DFT results

r²SCAN+rVV10 gives Rb2AgAu3I8 (space group C2/c) a slope of Eg versus pressure of -94.3 meV/GPa, a computed band gap volume deformation potential of 1.54 eV and a bulk modulus (K) of 16.3 GPa.